{"compound": "3C-SiC (F-43m) at a substitutional Al doping level of 4.5×10²⁰/cm³ (0.926% of C sites)", "system": "periodic dopants in the neutral charge state, lattice vectors of the r2SCAN-relaxed undoped host, spin-orbit effects omitted", "method": "LAK on r2SCAN geometries", "remark": "not checked against measurements", "Al-projected weight of the conduction-band edge [%]": 1.0, "CBM spin splitting (minority − majority) [eV]": 0.008}